Sc2SnS4 [R-3m] / r2SCAN+D3(BJ) / formation energy from the elements: -1.11 eV atom⁻¹
Sr2InNbO6 [Fm-3m] / MACE-MPA-0+D3(BJ) (machine-learned potential) / formation energy from the elements: -2.77 eV atom⁻¹
NbMoSi4 [C2/m] / optB88-vdW (remark: doubtful: it includes the strain energy of another functional's geometry) / formation energy from the elements: -0.25 eV atom⁻¹
Ba2Ca2As2O [I4/mmm] / LAK (remark: doubtful: it includes the strain energy of another functional's geometry) / formation energy from the elements: -1.88 eV atom⁻¹